Calculated properties

When a Si atom (in H7NSi3; bonded to 2 H and N, and to Co of the surface; one of 2 alike) of reacted trisilylamine (split into H7NSi3 (on Co and Si), H (on Co) and H (on Co and Si)) on adsorbate-free CoSi2(111) cut to expose an intact Si-Co-Si sandwich layer (θ = 0.91 nm⁻²) is calculated with RPBE ΔSCF on r2SCAN+rVV10 geometries (remark: its lab check passed, but had no case like this; other products may be lower), the Si 2p3/2 binding energy (referenced to the Fermi level, calibrated to one measured line) is 100.36 eV and the Si 2p3/2 binding energy shift relative to the substrate peak is 0.87 eV.
When a Si atom (bonded to H and N, and to 2 Ni of the surface) of intact adsorbed SiH3(NiPr2) on bare (110) face of NiAl (θ = 1.08 nm⁻²) is calculated with RPBE ΔSCF on r2SCAN+rVV10 geometries (remark: its lab check passed, but had no case like this; partly dissociated, with a bond stretched by over 18%), the Si 2p3/2 binding energy (referenced to the Fermi level, calibrated to one measured line) is 100.46 eV.
When a Si atom (in C2H7NSi; bonded to H and N, and to 2 O of the surface) of the adsorbed product of the step O-H* + O-SiH(NMe2)2* → (O)2SiH(NMe2)* + HNMe2 (earlier: SiH(NMe2)3 binds at O-H and loses NMe2 as HNMe2) on amorphous SiO2 with 4.1 OH per nm² (coverage 0.69 per nm²) is calculated with r2SCAN ΔSCF on r2SCAN+rVV10 geometries (remark: its lab check passed, but had no case like this; one small patch, and a learned potential made the glass; the surface is metastable, as it has a lower form; the product may have lower forms), the Si 2p3/2 binding energy (referenced to the vacuum level of the adsorbate-free surface, calibrated to one measured line) is 107.79 eV, the Si 2p3/2 binding energy shift relative to the substrate peak is -1.07 eV, the ΔBE_initial(Si 2p3/2) vs. substrate peak is -0.98 eV and the Si 2p3/2 final-state shift vs. the substrate line is -0.09 eV.
When a Si atom (in SiH2; bonded to 2 H, and to 2 Si of the surface) of reacted SiH2I2 (split into SiH2 (on Ni and Si), I (on Ni) and I (on Si)) on clean NiSi(010) surface (indexed in Pnma with b as the shortest axis) (θ = 0.89 nm⁻²) is calculated with RPBE ΔSCF on r2SCAN+rVV10 geometries (remark: its lab check passed, but had no case like this; the thin slab distorts; the surface is metastable, as it has a lower form; other products may be lower), the Si 2p3/2 binding energy (referenced to the Fermi level, calibrated to one measured line) is 99.63 eV and the Si 2p3/2 binding energy shift relative to the substrate peak is -0.04 eV.